GGA-PBE gives a neutral V_Al center (site 2 of 3) in Al3GaO6 (Cm, No. 8) (30-site supercell) a net spin magnetic moment per cell of 3 μ_B and a largest on-site spin moment of 0.633 μ_B.